Computed values

Sc₂BiO₃Cl₃ (P31m) was studied in r²SCAN+rVV10, where its calculated minimum direct band gap equals 4.02 eV.
Within r2SCAN meta-GGA, Zr₂N (Fd3̄m) is found to have an atomic volume of 16 Å³ per atom.
Within a switching path (energies and Berry phases in r²SCAN), ThSrO₃ (R3c) is found to have an intrinsic ferroelectric switching field Esw of 12.0 MV/cm.
TcSn₂La₁₂SrO₂₄ (R3̄) was studied in HSE06 hybrid DFT, where its calculated band gap Eg equals 2.2 eV.
Zr₂BC (R3̄m) was studied in r2SCAN meta-GGA (remark: with most of the surface rearranged), where its average surface energy γ_avg of the Wulff particle equals 1.80 J/m², its largest {hkl} Wulff area fraction equals 41 %, its flatness of the equilibrium crystal habit equals 1.07, its elongation ratio of the Wulff shape equals 1, its sphericity of the Wulff shape equals 0.94 and its formation energy ΔEf for a 5 nm crystallite equals -0.521 eV per atom.
The (310) surface of SnTi₃O (Pm3̄m) was studied in r²SCAN+rVV10, where its work function Φ equals 3.7 eV.
Within r2SCAN meta-GGA, the (110) surface of ZrHf₂N (Cmmm) is found to have a work function Φ of 3.7 eV.
Within r²SCAN+rVV10, ThGeS₄ (I4₁/a) is found to have a compression modulus of 89 GPa.
GeSeS (P21/c) was studied in DD-RSH-CAM with spin-orbit coupling, where its offset of the lowest direct gap above the band gap calculated with DD-RSH-CAM equals 0.00 eV.
The (011̄2) surface of Ga₂Ta₄C₃ (P3̄m1) was studied in r2SCAN meta-GGA, where its work function Φ equals 3.8 eV.
The (100) surface of FeSi-type RuSi (P2₁3) was studied in r2SCAN meta-GGA, where its surface formation energy equals 2.3 J/m².
The (111) surface of Ni2BeAl (Fm-3m) (no spin) was studied in r2SCAN meta-GGA, where its surface formation energy equals 2.3 J/m².
Within r2SCAN meta-GGA, Ni₄Cu₃NdO₁₂ (R3̄) is found to have a mass loss as O₂ in the first decomposition step of 2.5 %.
TiMgGe₃O₉ (P1̄) was studied in DD-r²SCANH with spin-orbit coupling, where its Eg^dir − Eg (DD-r2SCANH) equals 0.06 eV.
K₂Sb₄O₁₁ (Pmma) was studied in r2SCAN meta-GGA, where its ρ_calc equals 4.53 g/cm^3, its E_hull (compound itself excluded from the hull) equals 20 meV atom⁻¹ and its E_coh equals 4.18 eV per atom.
Zn₄Mg₅O₉ (Cmc2₁) was studied in r2SCAN meta-GGA, where its compression modulus equals 135 GPa.
Within r²SCAN+rVV10, CdSHBr (P6₃mc) is found to have an atomic volume of 22 Å³ per atom.
Al₆Ru₂Ni₃ (P3̄m1) was studied in r2SCAN meta-GGA, where its formation energy per atom equals -0.7 eV per atom.
The (010) surface of In₁₄HgGe₆S₂₈ (P1) was studied in r2SCAN meta-GGA, where its surface formation energy equals 0.3 J/m².
The (110) surface of Li₂Te₂O₅ (Pbcn) (slab: large) was studied in the study of adsorption in HSE06 (starting from r²SCAN's structures), where its E_ads of OH (HSE06) equals 1.95 eV.
SnZnSbP (Cc) was studied in HSE06 hybrid DFT, where its calculated minimum direct band gap equals 0.93 eV and its calculated Eg (with SOC) equals 0.85 eV.
Within r2SCAN meta-GGA, the (210) surface of Ni₄MnZr (F4̄3m) is found to have a surface formation energy of 2.4 J/m².
Within r2SCAN meta-GGA, CaLa2O3(CO3) (P-62m) is found to have a ρ_calc of 4.76 g/cm^3, an E_hull (compound itself excluded from the hull) of 56 meV atom⁻¹ and an E_coh of 6.49 eV per atom.
Within HSEsol, WPbBa₂O₆ (C2/m) is found to have a calculated band gap Eg of 2.8 eV.
Cu as a dilute alloying solute in Ti₄HfN₄ (I4/m) was studied in r2SCAN meta-GGA, where its copper heat of solution equals 2.27 eV, its ΔH_sol(Cu) at saturation equals 2.35 eV, its volume change per Cu solute atom equals -3.7 Å3 and its heat of solution at saturation minus that from the element equals 0.09 eV.
Ca2PBr (R-3m) was studied in r²SCAN+rVV10, where its ρ_calc equals 2.98 g/cm^3 and its E_coh equals 4.17 eV per atom.
Within DD-r²SCANH with spin-orbit coupling, TiGe₂O₆ (Pbcn) is found to have an Eg^dir − Eg (DD-r2SCANH) of 0.23 eV.
Within r²SCAN+D4, P₄S₁₀ (P1̄) is found to have a shear modulus G of 5 GPa and a Young's modulus of 13 GPa.
Within r²SCAN+rVV10, TiS (Pmmn) is found to have a net spin moment of 0.0 μB/atom.
SnInI₃ (Pnma) was studied in r²SCAN+rVV10, where its net spin moment equals 0.0 μB/atom.
NaNbS6 (Cmcm) was studied in r2SCAN meta-GGA, where its atomic volume equals 24 Å³ per atom.
Within r²SCAN+rVV10, Ba3In2Te4 (P-3m1) is found to have a formation energy per atom of -1.5 eV per atom.